Simulation summary

At the DFT (r2SCAN) level, Be_Ga–H_i in wurtzite gallium nitride (No. 186) (charge 0, C3v symmetry, local vibrational mode: the 3rd highest of 5, in a phonon gap) shows a tilt of the defect Be atom's oscillation direction away from the c-axis of 1 °.

At the DFT (r2SCAN) level, N_i–O_i in 4H-silicon carbide (4H polytype, charge -1, Cs symmetry, local vibrational mode: the 3rd highest of 5) (remark: may lie within the host's longitudinal optical band) shows a tilt of the defect O atom's oscillation direction away from the c-axis of 37 °.

At the DFT (r2SCAN) level, C_Si–S_O in α-quartz silica (charge 0, C1 symmetry, local vibrational mode: the 2nd highest of 3, in a phonon gap) (remark: may lie within the host's longitudinal optical band) shows a tilt of the defect C atom's oscillation direction away from the c-axis of 87 °.

At the DFT (r2SCAN) level, C_Si–H_i in β-silicon nitride (charge +1, C1 symmetry, local vibrational mode: the 4th highest of 5, shared by the defect's C and H) shows a tilt of the defect C atom's oscillation direction away from the c-axis of 14 °.